formula; system; theory; remark; molecular adsorption energy (negative if bound) [eV]
(111) face of TiN with a complete fluorine adlayer in the bulk-continuation nitrogen sites; tricarbonyl(2,3-dimethylbutadiene)ruthenium adsorbed, surface cell area 0.93 nm²; r2SCAN+rVV10; not checked against measurements; -0.59
amorphous HfO₂ film surface with an areal OH density of 6.7/nm²; "methoxo(methyl)bis(methylcyclopentadienyl)hafnium adsorbed on a full inhibitor layer of ethanol (bound by EtOH + OH* → C2H5O* + H2O; 5.9 per nm²), less one molecule per cell,, surface cell area 1.19 nm²"; HSE06-D3(BJ)//r2SCAN+rVV10; "not checked against measurements; one patch of a glass that a learned potential made"; -1.03
bare W(110); "tricarbonyl(cycloheptatriene)molybdenum adsorbed on a full inhibitor layer of pyridine (bound by pyridine → C5H4N* + ½ H2; 4.7 per nm²), less one molecule per cell,, 1.48 nm² cell"; rev-vdW-DF2//r2SCAN+rVV10; not checked against measurements; -0.94
bare Ru(0001) surface; "RuO4 adsorbed on a full inhibitor layer of ethanol (bound by EtOH → C2H5O* + ½ H2; 5.7 per nm²), surface cell area 1.57 nm²"; r2SCAN+rVV10; "not checked against measurements; the adsorbed precursor is ionized, so this holds only at about one per cell"; -1.10
amorphous SiO₂ film surface with an areal OH density of 4.1/nm²; "bis(1-dimethylamino-2-propoxo)copper adsorbed on a full inhibitor layer of (dimethylamino)trimethylsilane (bound by SiMe3(NMe2) + H* → SiC3H9* + C2H7N; 2.8 per nm²), surface cell area 1.45 nm²"; optB88-vdW//r2SCAN+rVV10; "not checked against measurements; crowded by its periodic images; one patch of a glass that a learned potential made; the slab has a lower form"; -1.01